MgN2Sn in P3m1, -2% equibiaxial strain in (0001)
functional: PBE
volume: 14.0 Å3/atom

Tl2AgTiF6 in Fm-3m, +1% biaxial strain in the (001) plane
functional: PBE
density: 5.996 g/cm³
⟨d_NN⟩: 2.244 Å
shortest F–neighbor distance in the first coordination shell: 1.914 Å
maximum distance from F to its first-shell neighbors: 1.916 Å
ε_⊥ (normal to the (001) plane): -0.846 %

ordered SrZr0.5Ti0.5O3 in Pmm2
functional: HSE06
calculated band gap E_g: 3.90 eV

GaN3ScY in Imm2, in the YScAlN3 lattice
functional: PBEsol
reciprocal of the direction-averaged inverse hole effective mass: 0.475 m₀

ordered Ge0.25Si0.75O2 in C2, uniaxially strained by -2% along [001]
functional: LDA
calculated E_g (direct): 4.661 eV

Ba2BiCoO6 in I4/mmm
functional: PBE+U
formation energy per atom: -2.12 eV per atom

Au6CdZrSe6 in R3, at 4 GPa
functional: HSEsol
calculated E_g (direct): 0.725 eV

PW in P-6m2, uniaxially strained by +2% along [11-20]
functional: PBE
⟨ε_⊥⟩: -0.519 %